Simulation summary

At the rev-vdW-DF2 level, the reaction CH3CH2CH3* → CH3CH2CH2* + H* on Si-terminated tetragonal MoSi2(112) (remark: this method missed its lab check) shows a transition-state energy relative to the adsorbed reactant of 1.41 eV and a transition-state energy referenced to the vapour-phase reactant of 1.09 eV. At the HSE06 hybrid DFT level, Si₄O₅N₂/Si(001) interface with a nearby oxygen vacancy (0.8 Å into the amorphous Si4O5N2 from interface 1, total charge 0, reaction: among the atoms of Si-Si + H2, a step that breaks H-H and forms Si-H and Si-H) (remark: one path at one site in one model; a more direct path may be much lower; not checked against measurements) shows a forward activation energy of 0.70 eV and a reverse barrier of 2.91 eV.